Computed values

PBEsol on HSE06 geometries predicts that Hf on Al's site next to Zr on Al's site in alpha-Al2O3 (R-3c) (charge -1, spin 1/2, about C1 symmetry, nucleus: Al with 6 O at 1.82 to 1.99 Å, 3.23 Å from the atom with the most spin) (remark: the isotropic part lacks core polarization) has a ²⁷Al Fermi contact coupling A$_{iso}$ of 24.2 MHz and a ²⁷Al anisotropic hyperfine constant b (A∥ = a + 2b) of 0.49 MHz.
r²SCAN on HSE06 geometries predicts that a Sn dopant on an Al site in w-aluminum nitride (charge 0, spin 1/2, about Cs symmetry, nucleus: Al with 4 N at 1.89 to 1.90 Å, 5.24 Å from the atom with the most spin, mean of 2 alike) (remark: this charge is never the stable one; the isotropic part lacks core polarization) has a ²⁷Al Fermi contact coupling A$_{iso}$ of 11.4 MHz and a ²⁷Al anisotropic hyperfine constant b (A∥ = a + 2b) of 0.48 MHz.